First-principles data

formula, symmetry, case, functional, remark, result
Mo1 Ta5, P4/mmm, -, DFT-PBEsol, -, density of states within about 0.4 eV of the Fermi level 1.126 states/eV per atom
PdNi2Ge2Si, P4mm, -, DFT-PBEsol, -, density of states within about 0.4 eV of the Fermi level 0.445 states/eV per atom; shear modulus (Hill average) 49.00 GPa; Young's modulus (Hill average) 132.5 GPa; elastic constant C11 193.3 GPa; elastic constant C12 107.2 GPa; elastic constant C13 122.9 GPa
HfTaSnSe6, Cm, -, optB88-vdW, -, density of states within about 0.4 eV of the Fermi level 0.301 states/eV per atom
C4 Si2 Ta3 Ti3, P-3m1, "neutral N_i, periodic cell with 48 atoms", DFT-r2SCAN, -, density of states within about 0.4 eV of the Fermi level 0.312 states/eV per atom
Ag1 In1 Pd2 Sc4, C2/m, -, DFT-r2SCAN, -, density of states within about 0.4 eV of the Fermi level 0.687 states/eV per atom
Ge2 Pd1 Y1, P21/m, "Hf_Y, 1 out of 8", r2SCAN+SOC, -, density of states within about 0.4 eV of the Fermi level 0.314 states/eV per atom
MgY3Zn4, R-3m, -, BEEF-vdW, -, density of states within about 0.4 eV of the Fermi level 0.654 states/eV per atom
Bi1 Ga1 Ge3 Te6, Cm, -, DFT-HSE06, "doubtful: the average over energy may be far from the value at the Fermi level itself, and can even change the other way", density of states within about 0.4 eV of the Fermi level 0.279 states/eV per atom